crystal & symmetry & case & theory & remark & avg. 1NN radial relaxation around the defect (+ outward, − inward) [Å] & maximum change in position of a host atom [Å] \\
\hline
AgCuHgSnTe$_{4}$ & I$\bar{4}$ & neutral Hg-on-Cu antisite defect ($\mathrm{Hg_{Cu}}$), 32 atoms/cell & r²SCAN & - & 0.243 & 0.251 \\
Zr$_{3}$Ta$_{2}$Ge$_{3}$ & P6$_{3}$/mcm & neutral Zr vacancy ($\mathrm{V_{Zr}}$), 32 atoms/cell & r²SCAN & - & -0.031 & 0.142 \\
In$_{4}$Se$_{3}$S & P3m1 & neutral In vacancy ($\mathrm{V_{In}}$) (site 4 of 4), 32 atoms/cell & rev-vdW-DF2 & - & 0.040 & 1.185 \\
Cs$_{2}$Li$_{2}$TiO$_{4}$ & P$\bar{1}$ & neutral Li vacancy ($\mathrm{V_{Li}}$) (4-fold site), 36 atoms/cell & r²SCAN & - & 0.203 & 0.424 \\
Ca$_{3}$YPt$_{4}$ & I4/mmm & neutral Y-on-Ca antisite defect ($\mathrm{Y_{Ca}}$) (8-fold site), 32 atoms/cell & r²SCAN & - & -0.054 & 0.056 \\
WMo$_{2}$SnS$_{8}$ & P$\bar{6}$m2 & neutral S vacancy ($\mathrm{V_{S}}$) (site 1 of 4), 48 atoms/cell & r2SCAN+D3(BJ) & - & -0.033 & 0.037 \\
NbRuNiAl & I$\bar{4}$m2 & neutral Ru-on-Nb antisite defect ($\mathrm{Ru_{Nb}}$), 32 atoms/cell & r²SCAN & - & -0.032 & 0.117 \\
Ca$_{2}$RuIr$_{3}$Si$_{4}$ & P$\bar{4}$m2 & neutral Ru vacancy ($\mathrm{V_{Ru}}$), 40 atoms/cell & r²SCAN & - & -0.072 & 0.115 \\
Rb3NbSe3Te & R3m & neutral Nb-on-Te antisite, 32-atom cell & HSE & - & 0.239 & 0.239 \\
V$_{3}$Mo$_{5}$N$_{8}$ & P2/m & neutral vanadium-on-Mo antisite defect (site 1 of 4), 32 atoms/cell & r²SCAN & - & -0.035 & 0.131 \\
Co$_{7}$Pd & P$\bar{6}$m2 & neutral Co vacancy ($\mathrm{V_{Co}}$) (site 1 of 3), 24 atoms/cell & r²SCAN & - & -0.019 & 0.024 \\
Pt$_{2}$CuAl & Pmmm & neutral Cu vacancy ($\mathrm{V_{Cu}}$), 32 atoms/cell & r²SCAN & - & -0.027 & 0.043 \\
BiInSb$_{6}$Te$_{12}$ & P1 & neutral Te vacancy ($\mathrm{V_{Te}}$) (site 1 of 12), 40 atoms/cell & r2SCAN+D3(BJ) & - & -0.150 & 0.440 \\
MgCd4Zn3O8 & P3m1 & neutral Zn vacancy (site 2 of 3), 48-atom cell & r²SCAN & - & 0.451 & 0.457 \\
LaCo$_{2}$BP & I4mm & neutral La vacancy ($\mathrm{V_{La}}$), 25 atoms/cell & r²SCAN & - & -0.021 & 0.194 \\
Sc$_{2}$TeSe & P$\bar{6}$m2 & neutral Se-on-Te antisite defect ($\mathrm{Se_{Te}}$), 48 atoms/cell & r²SCAN & - & -0.129 & 0.132 \\
Al$_{2}$V$_{2}$O$_{7}$ & C2/c & neutral vanadium vacancy ($\mathrm{Vac_{V}}$), 44 atoms/cell & GGA-PBEsol & - & 0.280 & 0.989 \\
Pb$_{8}$Se$_{3}$Te$_{5}$ & Pmm2 & neutral Pb vacancy ($\mathrm{V_{Pb}}$) (site 2 of 6), 32 atoms/cell & r²SCAN & - & 0.024 & 0.357 \\
Mn2Ni9Sb & P4/mmm & neutral Sb-on-Mn antisite, 48-atom cell & GGA-PBEsol & - & 0.060 & 0.069 \\
PtPd$_{2}$Te$_{3}$Se$_{3}$ & P3m1 & neutral Pd vacancy ($\mathrm{V_{Pd}}$) (site 1 of 2), 36 atoms/cell & r²SCAN & - & 0.079 & 0.248 \\
Cs4FeO3 & P-1 & neutral Cs vacancy (site 4 of 4), 32-atom cell & r²SCAN & - & 0.317 & 0.401 \\
CdZn$_{4}$S$_{2}$Te$_{3}$ & Cm & neutral S vacancy ($\mathrm{V_{S}}$) (next to 4 Zn), 30 atoms/cell & r²SCAN & - & 0.128 & 0.806 \\
HfCu$_{4}$Zn & F$\bar{4}$3m & neutral Hf-on-Cu antisite defect ($\mathrm{Hf_{Cu}}$), 24 atoms/cell & r²SCAN & - & 0.075 & 0.108 \\
La$_{2}$Rh$_{2}$Pd$_{4}$B & P4/mmm & neutral Pd vacancy ($\mathrm{V_{Pd}}$) (13-fold site), 36 atoms/cell & r²SCAN & - & -0.157 & 0.157 \\
NbWMo2Se8 & Cm & neutral Se-on-Mo antisite (site 2 of 2), 24-atom cell & r2SCAN+rVV10 & - & 0.108 & 0.185 \\
In$_{3}$AlN$_{3}$P & P3m1 & neutral P vacancy ($\mathrm{V_{P}}$), 32 atoms/cell & r²SCAN & - & -0.179 & 0.273 \\
Ti$_{2}$CSi & P6$_{3}$/mmc & neutral C-on-Si antisite defect ($\mathrm{C_{Si}}$), 32 atoms/cell & r²SCAN & - & -0.001 & 0.102 \\
Ti3Pd4Al & Pmma & neutral Ti vacancy (site 3 of 3), 32-atom cell & r²SCAN & - & -0.036 & 0.100 \\
CaMn$_{4}$Al$_{8}$ & I4/mmm & neutral Al-on-Mn antisite defect ($\mathrm{Al_{Mn}}$), 26 atoms/cell & GGA-PBEsol & not the ground state; doubtful & 0.083 & 0.117 \\
In$_{2}$Ga$_{4}$BP$_{7}$ & Cm & neutral Ga-on-In antisite defect ($\mathrm{Ga_{In}}$) (site 1 of 2), 28 atoms/cell & r²SCAN & - & -0.131 & 0.159 \\
filled skutterudite BaOs$_{4}$Sb$_{12}$ & - & neutral Sb vacancy ($\mathrm{V_{Sb}}$), 34 atoms/cell & r²SCAN & - & 0.199 & 0.270 \\
GaAl5P3As3 & Pmm2 & neutral P vacancy (site 2 of 3), 24-atom cell & GGA-PBEsol & - & -0.116 & 0.738 \\